Computed values

Compound  Theory  Remark  Adsorption energy from the free atom (negative if bound) [eV]
a single Bi adatom on Cu(111)  RPBE  the same calculation in r2SCAN+rVV10 missed its lab check on metal adatoms  -2.368